Simulation summary

Na$_2$BaNb$_2$O$_7$ (#139)
functional: TASK
conduction-band effective mass: 0.49 m₀

La$_3$YLu$_2$O$_9$ (#156), -3% biaxial strain parallel to (10$\bar{1}$0), zero out-of-plane strain
functional: DFT (PBEsol)
conduction-band effective mass: 1.73 m₀